| Crystal | System | Theory | Remark | Net Si growth per cycle (200 °C) [atoms/nm²] | Net Ti growth per cycle (200 °C) [atoms/nm²] |
|---|---|---|---|---|---|
| thermal atomic layer deposition of Ti5Si3 on the Si/Ti-terminated Ti5Si3(0001) surface using Ti(N(CH3)2)_4 followed by Si2H6 | doses: 10 Pa for 2 s then 100 Pa for 10 s, with 5 s purges | a mean-field microkinetic model on r²SCAN+rVV10//rev-vdW-DF2 (worse than guessing on published processes) | this model missed its lab check; the model has no sink for the precursor's carbon, so any that stays limits growth; no growth of Ti5Si3; that may be false, as this functional puts deposition too far uphill | 0.00 | 0.00 |